Calculated properties

Ba2SeS (space group R-3m); HSE06; mean atomic volume: 35 Å^3/atom
Li3N3O8 (space group P1); r2SCAN+D4; mean atomic volume: 10 Å^3/atom